With transition-state theory on HSE06-D3(BJ)//r2SCAN+rVV10, we obtain for MoO2Cl2 adsorbed on a full inhibitor layer of 3-hexyne (bound by hexyne + H* → C6H11*; 2.7 per nm²) on amorphous TiO2 with 4.1 OH per nm² (1.46 nm² cell, gas at 10 Pa) (remark: not checked against measurements; one patch of a glass that a learned potential made; with estimated vibrations) a log10 of the equilibrium fractional coverage by the intact molecule, ignoring reactions (400 °C) of -7.3. With PBEsol, we obtain for the Σ5 (210)[001] symmetric tilt grain boundary in fluorite NiSi2 (remark: not checked against measurements; a lower structure may exist; the cut leaves faces that lie above the crystal's plain ones) a work of separation of 2.41 J/m². With RPBE//rev-vdW-DF2, we obtain for the RuCl2(CO)3* + H* -> RuCl(CO)3* + HCl* step on the Al-terminated RuAl(100) slab (remark: this method puts whole depositions too far uphill) a reaction energy (each species adsorbed separately) of 1.28 eV. With ωB97X-D3(BJ), we obtain for gaseous GaF2Br⁺ (doublet, cation of: bromodifluorogallium) a harmonic wavenumber (mode 1 of 6 in ascending order) of 75 cm-1, a harmonic wavenumber (mode 2 of 6 in ascending order) of 156 cm-1, a harmonic wavenumber (mode 3 of 6 in ascending order) of 164 cm-1, a harmonic wavenumber (mode 4 of 6 in ascending order) of 223 cm-1, a harmonic wavenumber (mode 5 of 6 in ascending order) of 714 cm-1 and a harmonic wavenumber (mode 6 of 6 in ascending order) of 855 cm-1.